First-principles data

compound & space group & case & theory & remark & net magnetic moment [μB per atom] \\
\hline
CdMnS3Zn & Imm2 & (001) plane strained biaxially by +1.5% & DFT-PBEsol & - & 0.00 \\
Au6CoSi & P4/mmm & at the lattice parameters of CoPd6Si & DFT-PBEsol & - & 0.00 \\
rubidium hexafluorocobaltate(III) (Rb3CoF6) & I4/mmm & - & DFT-PBEsol & - & 0.40 \\
lanthanum vanadite (LaVO3) & R-3c & at the lattice parameters of LaNiO3 & DFT-PBEsol & - & 0.30 \\
Co2Cu4PdPt & P4mm & at the lattice parameters of Co2NiPtCu4 & DFT-PBE & - & 0.48 \\
vanadium disulfide (VS2) & - & two-dimensional crystal & DFT-PBE & doubtful & 0.13 \\
SSe7VZr3 & P3m1 & - & DFT (LDA) & - & 0.09 \\
CrSnTi & Pnma & - & DFT-PBE & - & 0.06 \\
CoCsF6Fe & C2/c & - & PBE+U & - & 0.00 \\
Fe2NO5 & I41/amd & - & DFT-PBE & - & 0.00 \\
B4Co3LaO12 & C2 & - & DFT-r2SCAN & - & 0.20 \\
BaBiFeO6Sr & F-43m & - & WC & - & 0.29 \\
CoMnO4Ti & Cmcm & - & DFT-r2SCAN & - & 0.28 \\
Ce2FeRuSi2 & P-4m2 & - & DFT (LDA) & - & 0.03 \\
cobalt monohydride (CoH) & Fm-3m & - & DFT-PBE & - & 0.59 \\
lithium manganese phosphate (LiMnPO4) & I-4 & - & LAK & - & 0.71 \\
S4VW & P-6m2 & (0001) plane strained biaxially by -3% & DFT-PBE & - & 0.10 \\
Ge2PbV & P3m1 & - & DFT-PBEsol & doubtful & 0.20 \\
Co2La2O3Se2 & I4/mmm & AFM, alternating (101) planes & DFT-PBEsol & - & 0.00 \\
CrF12K4Pt & R-3m & - & DFT-PBEsol & - & 0.11 \\
SrCuMnF7 & C2 & - & DFT-r2SCAN & - & 0.30 \\
Hf2MoS8Ti & - & two-dimensional crystal & DFT-PBE & - & 0.03 \\
barium iron niobate (Ba2FeNbO6) & P4/mmm & (001) plane strained biaxially by -1.5% & LDA+U & not the ground state & 0.49 \\
CaMnSb2 & I4/mmm & at the lattice parameters of BaMnSb2 & DFT-PBE & - & 1.09 \\